Calculated properties

When Y3InN4 (Cmmm) is calculated with PBE, the atomic volume is 14.4 A^3/atom.

When Hf2PtNiGe2 (P-4m2) is calculated with r2SCAN (remark: without LO-TO splitting), the ω_max(Γ) is 241 1/cm.

We ran LDA on Al3Ta3N8 (P-6) and found that its lattice parameter along the a axis is 8.244 angstrom, its c lattice constant is 3.253 angstrom, its ρ is 6.381 g/cm3, its average nearest-neighbor distance ⟨dNN⟩ is 1.864 angstrom, its minimum distance from Ta to its nearest neighbors is 1.875 angstrom and its maximum first-shell bond length around tantalum is 1.982 angstrom.

In experiments on ZrO2 (phase not stated), the band gap is 5.8 eV. We ran r2SCANh on ZrO2 (Pca21, #29) and found that its theoretical Eg is 5.22 eV.